pristine Ru(0001), C atom (bonded to H and 2 C, and to Ru of the surface; one of 4 alike) of intact adsorbed NiCp2, 0.99 nm⁻² coverage / RPBE ΔSCF on r2SCAN+rVV10 geometries (remark: not checked against measurements; partly dissociated, with a bond stretched by over 18%) / core-level C 1s binding-energy shift (relative to C bonded to 4 H in gaseous CH4, after adding the adsorbate-free surface's work function) -2.07 eV
Bi at the Σ5 (001) twist grain boundary in bcc Mo, replacing Mo at the most open boundary site, coverage of one solute atom per 0.99 nm² / r²SCAN (remark: this method missed its lab check) / segregation energy from a substitutional site in bulk Mo (negative if bound) -1.29 eV
the aqueous reaction H2O + Al(OH)2(NH2)(H2O) → NH3 + Al(OH)3(H2O), undissociated molecules at 1 mol/L in pure water, no explicit solvent / r2SCAN-D4/SMD//B3LYP-D4 (remark: checked against only a few measurements) / Gibbs energy of reaction at 25 °C 26.3 kJ/mol
H-terminated Si(111) with 7.8 H per nm² replaced by Cl, one impact of a neutral 25 eV Ar atom, incident along the surface normal, on a trajectory passing 1.72 Å from the Cl atom 2.1 Å above the top and 1.72 Å from the Si atom at the top, substrate at 0 K / r2SCAN molecular dynamics (remark: one trajectory, not a mean) / kinetic energy of the atoms that stay (at the run's end, after 535 fs) 4.60 eV / gain in potential energy (at the run's end, after 535 fs) 11.26 eV / energy carried off by the damping that stands for the surrounding solid (at the run's end, after 535 fs) 8.99 eV
2H-MoTe2:Br (P63/mmc, [Br] = 4.1×10²⁰ cm⁻³, 1.56% of Te sites), layered bulk, q = 0 dopants in a periodic supercell, cell fixed at the host r2SCAN+rVV10 lattice, dopant site 3m, spin-orbit coupling not included / TASK on r2SCAN+rVV10 geometries (remark: not checked against measurements; another form is close in energy, and other methods may prefer it; the sampled k-points may miss some valleys) / Fermi level above the conduction band edge (undoped host with as many electrons in jellium) 0.062 eV
oxidative-addition intermediate for Pt(CH3)2(g) + PH3(g) → PtH(CH3)2(PH2)(g), singlet, with both the reactant and the product bonds / ωB97X-D3(BJ) / P-H distance (bond that the reaction breaks) 1.51 Å / P-H Mayer bond order (bond that the reaction breaks) 0.72 / Pt-P distance (bond that the reaction forms) 2.27 Å / Pt-P Mayer bond order (bond that the reaction forms) 0.84 / Pt-H distance (bond that the reaction forms) 1.91 Å / Pt-H Mayer bond order (bond that the reaction forms) 0.22
indium gallium oxide (amorphous, 1 In per 5 Ga), O vacancy holding one H (charge 0; as H on metal; the missing O was bonded to 1 In and 2 Ga; nearest metals Ga at 1.7 Å, In at 1.9 Å, Ga at 2.3 Å, Ga at 3.3 Å and In at 3.4 Å) / HSE (remark: not checked against measurements; a learned potential made the glass) / energy relative to the mean of the two neighbouring charge states (positive if this form is never stable) 0.95 eV
an O vacancy with added 2 H near the interface of orthorhombic Hf0.5Zr0.5O2(100) on amorphous SiO2, 5.7 Å into the amorphous SiO2 from interface 1 / r²SCAN (remark: one site in one model; not checked against measurements) / binding energy (positive if bound) relative to 2 separate atoms of interstitial H 2.8 Å into the amorphous SiO2 (Fermi level at the CBM of orthorhombic Hf0.5Zr0.5O2) 0.74 eV
wurtzite ZnO, interstitial O, overall spin moment 1 μB when the defect charge is +1, 0 μB when it is 0 / HSE06 + one-dimensional multiphonon theory (remark: other routes probably dominate; such values missed their lab check badly, and real capture can be far faster) / direct multiphonon capture cross-section at 300 K (electron capture at charge +1) 3.4e-18 cm² / direct multiphonon capture cross-section at 150 K (electron capture at charge +1) 3.2e-18 cm² / direct multiphonon capture cross-section at 450 K (electron capture at charge +1) 3.4e-18 cm² / direct multiphonon capture coefficient at 300 K (electron capture at charge +1) 8e-11 cm³/s / activation energy of the capture cross-section near 300 K (electron capture at charge +1) 0.00 eV
monoclinic HfO2 (space group #14), Tc at the Hf position, charge -2, spin 1/2, about C1 symmetry, nucleus: Hf with 7 O at 2.03 to 2.27 Å, 3.13 Å from the atom with the most spin / DD-PBE0 on HSE06 geometries (remark: hardly checked against measurements for such a metal; the isotropic part lacks core polarization) / isotropic ¹⁷⁷Hf hyperfine coupling a 11.0 MHz / axial ¹⁷⁷Hf hyperfine coupling b (A∥ = a + 2b) -0.18 MHz
tetragonal Al3 Nb1 (space group #139), Zr at the Al position, lowest-energy inequivalent site / r²SCAN (remark: not checked against measurements) / solution energy (against bulk Zr and bulk Al) 0.97 eV
beta-Si3N4, interstitial Rh, charge -2, spin 1/2, about C3h symmetry, nucleus: N with 3 Si at 1.73 to 1.74 Å, 5.43 Å from the atom with the most spin, mean of 6 alike / HSE (remark: this charge is never the stable one) / principal ¹⁴N hyperfine value (smallest in size) 1.49 MHz / principal ¹⁴N hyperfine value (middle in size) 1.51 MHz / principal ¹⁴N hyperfine value (largest in size) 1.73 MHz / core-polarization part of the isotropic ¹⁴N hyperfine coupling -0.01 MHz